Computed values

## CH2 adsorbed on Si-terminated IrSi(011) (axes b < a < c) precovered with 8.9 CH3 per nm², simulation cell of 1.57 nm² in the surface plane
rev-vdW-DF2 results
remark: the layer has a lower arrangement that the search missed
total net Bader charge summed over the adsorbate atoms: -0.25 e
adsorption-induced work function shift Δφ: -0.03 eV
highest unscaled harmonic adsorbate frequency ω_max: 3063 cm^-1